{"compound": "AlN", "system": "phosphorus substituting for nitrogen, charge +3, spin 1/2, about C1 symmetry, nucleus: Al with 3 N at 1.83 to 1.85 Å and 1 P at 2.51 Å, 2.51 Å from the atom with the most spin", "method": "DD-PBE0 on HSE06 geometries", "remark": "a lower, rearranged state exists; the isotropic part lacks core polarization", "²⁷Al isotropic hyperfine coupling constant [MHz]": -3.69, "axial part b of the aluminum-27 hyperfine interaction (A∥ = A_iso + 2b) [MHz]": 7.35}
{"compound": "sapphire (Al2O3)", "system": "arsenic substituting for aluminum, charge -1, spin 1/2, about C3 symmetry, nucleus: Al with 6 O at 1.89 to 1.95 Å, 3.11 Å from the atom with the most spin", "method": "PBEsol on HSE06 geometries", "remark": "the isotropic part lacks core polarization", "²⁷Al isotropic hyperfine coupling constant [MHz]": -1.86, "axial part b of the aluminum-27 hyperfine interaction (A∥ = A_iso + 2b) [MHz]": 0.60}